Simulation summary

DFT-r2SCAN run on interlayer of carbon (3.3 atoms/nm²) sandwiched between the Al-terminated and Al₂-terminated (110) surfaces of θ-phase CuAl₂, sequence from the lowest layer up, close-packed atomic rows parallel to each other (remark: an idealized interface) finished: ⟨q_Bader⟩ of interlayer C = -3.03 e, nearest-neighbor C-Al distance (shortest) = 1.96 Å, nearest-neighbor C-Cu distance (shortest) = 2.91 Å
DFT-r2SCAN run on Rh-Rh contact between fcc (111) faces with interfacial C at 7.1 at/nm², bottom-up stacking order, aligned close-packed rows, the two electrodes twinned with respect to each other (remark: an idealized interface) finished: ⟨q_Bader⟩ of interlayer C = -0.60 e, nearest-neighbor C-Rh distance (shortest) = 1.99 Å
DFT-r2SCAN run on the CsCl-type RuAl(110) / 12.7 C atoms per nm² / CsCl-type RuAl(110) junction, listed from the bottom up, close-packed rows parallel (remark: an idealized interface; a lower structure may exist) finished: ⟨q_Bader⟩ of interlayer C = -0.89 e, nearest-neighbor C-Al distance (shortest) = 2.09 Å, nearest-neighbor C-Ru distance (shortest) = 2.02 Å
DFT-r2SCAN run on B20 CoSi(001) homojunction at an interfacial C coverage of 7.8 atoms nm⁻², sequence from the lowest layer up, close-packed atomic rows parallel to each other (remark: an idealized interface; a lower structure may exist) finished: ⟨q_Bader⟩ of interlayer C = -0.53 e, nearest-neighbor C-Si distance (shortest) = 2.00 Å, nearest-neighbor C-Co distance (shortest) = 1.82 Å